Simulation summary

At the r2SCAN+rVV10 level, a shorted capacitor of polar (Pca21) Hf0.5Zr0.5O2 (111) between Ru(0001) electrodes (6 cation planes thick, ordered alloy, hcp Ru strained to fit the film, abrupt single-domain model, polarization counted from cubic fluorite, with Ta in place of all the outermost cations and 1/2 O added for each outermost cation at its top interface, polarized toward the top interface, at the interface that the polarization points toward) (remark: not checked against measurements; the film became distorted at an interface; the film reconstructed here) shows a density of atomic contacts across the interface between film-side O and electrode-side Ru of 11.0 per nm², a shortest O(film)–Ru(electrode) distance of 2.11 Å, a mean contact distance between the film's oxygen and the electrode's ruthenium atoms of 2.15 Å, a density of atomic contacts across the interface between film-side Ta and electrode-side Ru of 24.3 per nm², a shortest Ta(film)–Ru(electrode) distance of 2.44 Å and a mean contact distance between the film's tantalum and the electrode's ruthenium atoms of 3.32 Å.